{"formula": "Ti3Pd2Al", "sg": "Cmmm", "xc": "r²SCAN", "field gradient Vzz (Pd) [×10²¹ V/m²]": -4.65, "field gradient's asymmetry (Pd)": 0.43, "quadrupole coupling size (Pd) [MHz]": 74.3, "highest NQR line (Pd) [MHz]": 21.6, "field gradient Vzz (Al) [×10²¹ V/m²]": -1.67, "field gradient's asymmetry (Al)": 0.04}
{"formula": "Ag4Ca5Mg", "sg": "P4/mmm", "xc": "r²SCAN", "field gradient Vzz (Mg) [×10²¹ V/m²]": -0.31, "field gradient's asymmetry (Mg)": 0.00, "quadrupole coupling size (Mg) [MHz]": 1.47, "highest NQR line (Mg) [MHz]": 0.440}